Simulation summary

Calculations on the reaction [C4H9S]* + SiH2(NEt2)2 → NEt2* + [C4H9S]SiH2(NEt2) (SiH2(NEt2)2 = bis(diethylamino)silane) at a full inhibitor layer of butanethiol (bound by BuSH → C4H9S* + ½ H2; 6.1 per nm²) on bare Cu(111) surface (in-plane cell area 1.48 nm²) with r2SCAN+rVV10 (remark: not checked against measurements; a surface atom is drawn up, over an unknown barrier; from a constrained structure, not a true saddle) yield a transition-state level, with the zero of energy at the separated reactants of 3.39 eV and an activation barrier from the adsorbed state of 3.85 eV.

With transition-state theory on r2SCAN+rVV10, we obtain for the reaction Hf(NMe2)4 → Hf(NMe2)3* + NMe2* (Hf(NMe2)4 = tetrakis(dimethylamido)hafnium) at a full inhibitor layer of diethyl disulfide (bound by Et2S2 → 2 C2H5S*; 2.5 per nm²) on bare Ru(0001) surface (cell footprint 1.57 nm², gas pressure set to 10 Pa) (remark: not checked against measurements; the inhibitors move aside, over an unknown barrier; with estimated vibrations) a log10 of the pre-exponential factor for the reaction from the adsorbed state in s⁻¹ at 250 °C of 8.6 and a lg(k/s⁻¹) for the reaction starting from the adsorbed state, 250 °C of -14.9.

With rev-vdW-DF2//r2SCAN+rVV10, we obtain for the reaction Ru(EtCp)(NC4H4) → C11H12NRu* + H* (by C-H scission, with the H going to the surface's N; Ru(EtCp)(NC4H4) = (ethylcyclopentadienyl)(pyrrolyl)ruthenium) on TiN (100), bare (in-plane cell area 1.16 nm²) (remark: r2SCAN+rVV10 missed its lab check on barriers; crowded by its periodic images) a transition-state level, with the zero of energy at the separated reactants of -0.39 eV.

Calculations on the reaction Hf(NMe2)4 → C8H23HfN4* + H* (by C-H scission; Hf(NMe2)4 = tetrakis(dimethylamido)hafnium) at a full inhibitor layer of pinacolborane (bound by HBpin → BC6H12O2* + ½ H2; 2.7 per nm²), less one molecule per cell, on bare W(110) (1.48 nm² cell) with optB88-vdW//r2SCAN+rVV10 (remark: not checked against measurements; other bonds change too) yield an energy change of reaction from isolated reactants to adsorbed products of -1.84 eV.

Calculations on the reaction O-H* + Ru(tmm)(CO)3 → O-Ru(CO)3(tmm·H)* (Ru(tmm)(CO)3 = tricarbonyl(trimethylenemethane)ruthenium) on OH-terminated monoclinic HfO2(-111) (2.3 terminal and 2.3 bridging OH nm⁻²) (in-plane cell area 1.31 nm²) with r2SCAN+rVV10 (remark: this method missed its lab check on barriers; a lower path may exist; the reference surface relaxed to a lower form; the surface rearranged as it relaxed) yield a transition-state level, with the zero of energy at the separated reactants of 0.35 eV.

With rev-vdW-DF2//r2SCAN+rVV10, we obtain for H2 adsorbed on a full inhibitor layer of butanoic acid (bound by nPrCOOH + OH* → C4H7O2* + H2O; 0.7 per nm²) on methylated amorphous SiO2 with 2.8 Si-CH3/nm² and 1.4 OH/nm² (model of SiOCH) (in-plane cell area 1.45 nm²) (remark: r2SCAN+rVV10 missed its lab check on layers' densities and losses; one patch of a glass that a learned potential made; the slab may have a lower form) a molecular ΔE_ads (negative for binding) of -0.11 eV.

Calculations on the initial uptake of tricarbonyl(trimethylenemethane)ruthenium with no inhibitor on O(0.5 ML, 3-fold hollow, 2×1)/W(110) versus a-SiO2 with 4.1 OH/nm² (precursor pressure at the surface 10 Pa) with transition-state theory on r2SCAN+rVV10 (no better than guessing on published processes) (remark: this method missed its lab check on sticking probabilities; first steps on ideal surfaces, not a film's selectivity; one patch of a glass that a learned potential made; the limits are for a further step that takes 1 s or no time; the reference surface relaxed to a lower form; the slab has a lower form; this approach missed its lab check on selectivity; uptake on O-covered W is rough) yield a lower bound of the common logarithm of the ratio of the uptake rate on O-covered W to that on SiO2 at 150 °C of 4.8, a lower bound of the common logarithm of the ratio of the uptake rate on O-covered W to that on SiO2 at 250 °C of 1.9, a lower bound of the common logarithm of the ratio of the uptake rate on O-covered W to that on SiO2 at 350 °C of 1.7, an upper limit of the log₁₀ uptake-rate ratio, O-covered W to SiO2, at 150 °C of 7.6, an upper limit of the log₁₀ uptake-rate ratio, O-covered W to SiO2, at 250 °C of 8.7 and an upper limit of the log₁₀ uptake-rate ratio, O-covered W to SiO2, at 350 °C of 10.1.

Calculations on the reaction O-H* + Ru(EtCp)2 → O-Ru(EtCp)* + EtCpH (Ru(EtCp)2 = bis(ethylcyclopentadienyl)ruthenium) at a full inhibitor layer of butanethiol (bound by BuSH + OH* → C4H9S* + H2O; 5.8 per nm²) on hydroxylated hexagonal La2O3(0001), with 10.0 OH per nm² (1.20 nm² cell) with HSE06-D3(BJ)//r2SCAN+rVV10 (remark: not checked against measurements; crowded by its periodic images; from a constrained structure, not a true saddle; the slab has a lower form; the surface has many forms, and lower ones may exist) yield an activation barrier from the adsorbed state of 12.70 eV.

With HSE06-D3(BJ)//r2SCAN+rVV10, we obtain for the reaction MoCl5 → MoCl4* + Cl* at a full inhibitor layer of phenylphosphonic acid (bound by PhPO3H2 + OH* → PC6H6O3* + H2O; 3.6 per nm²), less one molecule per cell, on non-crystalline Al2O3 with 7.2 surface OH groups per square nanometer (in-plane cell area 1.11 nm²) (remark: not checked against measurements; an unconfirmed saddle; one patch of a glass that a learned potential made; the reference layer relaxed to a lower form; the slab has a lower form) a transition-state level, with the zero of energy at the separated reactants of 0.78 eV, an activation barrier from the adsorbed state of 2.03 eV and a ΔETS, inhibited minus uninhibited surface, each at its best site of 2.74 eV.

Calculations on the reaction O-H* + Mo(NtBu)2(NMe2)2 → O-Mo(NtBu)2(NMe2)* + HNMe2 (Mo(NtBu)2(NMe2)2 = bis(tert-butylimido)bis(dimethylamido)molybdenum) on wurtzite-structure (B4) CoO(0001) with 5.7 bridging OH per nm², standing in for the native oxide of cobalt (cell footprint 1.40 nm², gas pressure set to 10 Pa) with transition-state theory on HSE06-D3(BJ)//r2SCAN+rVV10 (remark: r2SCAN+rVV10 missed its lab check on sticking probabilities) yield an activation energy of the reaction from the adsorbed state, from the local Arrhenius slope at 250 °C of 0.03 eV, a lg(k/s⁻¹) for the reaction starting from the adsorbed state, 250 °C of 12.6, a decadic logarithm of the reverse reaction rate constant, k in s⁻¹, at 250 °C of 6.1 and a base-10 logarithm of the reactive sticking coefficient, 250 °C of 0.0.

With r2SCAN+rVV10, we obtain for HfCl4 adsorbed on a full inhibitor layer of octylphosphonic acid (bound by OctPO3H2 + NH2* → PC8H18O3* + NH3; 4.3 per nm²) on amorphous Si3N4 with 4.3 NH2 and 4.3 NH per nm² (1.16 nm² cell) (remark: one patch of a glass that a learned potential made; the slab has a lower form) a minimum Hf(molecule)–H(inhibitor) distance of 3.24 Å, a vertical distance of the precursor's Hf above the undisturbed layer's highest heavy atom of 0.2 Å and a Bader charge of the adsorbate of 0.01 e.

With r2SCAN+rVV10, we obtain for the reaction MoOCl3* + H2 → MoHOCl2* + HCl on disordered RuO2 layer on Ru(0001), with 3.8 OH per nm² (a model of ruthenium's native oxide), carrying the product of O-H* + MoOCl4 → O-MoOCl3* + HCl (in-plane cell area 1.57 nm²) (remark: one patch of a glass that a learned potential made) a H–Cl separation at the saddle point for the bond that forms of 1.43 Å, a Mo–H separation at the saddle point for the bond that forms of 1.82 Å, an interatomic H–H distance at the TS for a bond that breaks of 1.15 Å, a dTS(Mo–Cl) of the bond cleaved in the reaction of 2.85 Å, a minimum possible magnitude of the transition state's imaginary frequency of 211 1/cm and a ZPE correction to ETS (reference: separated reactants) of 0.09 eV.